## an O vacancy in amorphous SnO2, mean over sites
HISS results
remark: a learned potential made the glass; leaves out levels buried in the valence band, so may be too shallow; some of its traps are shallow in r2SCAN, and may ionise in a larger cell
ε_def − E_CBM (occupied Kohn-Sham level), q = 0: -1.42 eV

## an O vacancy in amorphous In-Sn oxide (In:Sn = 5:1), mean over 5 sites with 2 In + 1 Sn around the O site
HSE06 results
remark: a learned potential made the glass; probably too shallow; leaves out levels buried in the valence band; some of its traps are shallow in r2SCAN, and may ionise in a larger cell
ε_def − E_CBM (occupied Kohn-Sham level), q = 0: -0.78 eV

## O vacancy in amorphous Sn–Zn–O with a cation ratio Sn:Zn of 1:1, mean of 3 O sites, each with 1 Sn + 3 Zn nearest neighbours
HSE06 results
remark: a learned potential made the glass; probably too shallow; leaves out levels buried in the valence band; some of its traps are shallow in r2SCAN, and may ionise in a larger cell
ε_def − E_CBM (occupied Kohn-Sham level), q = 0: -1.36 eV

## O vacancy in amorphous Sn–Zn–O with a cation ratio Sn:Zn of 1:2, mean of the values at the individual sites
DD-PBE0 results
remark: a learned potential made the glass; leaves out levels buried in the valence band, so may be too shallow; some of its traps are shallow in r2SCAN, and may ionise in a larger cell
ε_def − E_CBM (occupied Kohn-Sham level), q = 0: -2.14 eV

## an O vacancy in amorphous In-Si oxide (In:Si = 14:1), mean over sites
r²SCAN results
remark: a learned potential made the glass; probably too shallow; leaves out levels buried in the valence band, so may be too shallow; some of its traps are shallow in r2SCAN, and may ionise in a larger cell
ε_def − E_CBM (occupied Kohn-Sham level), q = 0: -0.36 eV

## a-Al-Sn-Zn-O (Al:Sn:Zn = 1:2:4) containing an H_i defect, mean of the values at the individual sites
DD-PBE0 results
remark: a learned potential made the glass; not checked against measurements; leaves out levels buried in the valence band, so may be too shallow; some of its traps are shallow in r2SCAN, and may ionise in a larger cell
εKS − ε_CBM for the occupied defect state, charge -1, hydroxyl with two trapped electrons beside it: -2.28 eV

## substitutional H on an O site in amorphous indium silicon oxide (In/Si = 5/1), average over 5 sites with 4 In around the site
HSE06 results
remark: a learned potential made the glass; not checked against measurements; leaves out levels buried in the valence band; some of its traps are shallow in r2SCAN, and may ionise in a larger cell
ε_def − E_CBM (occupied Kohn-Sham level), q = -1: -0.62 eV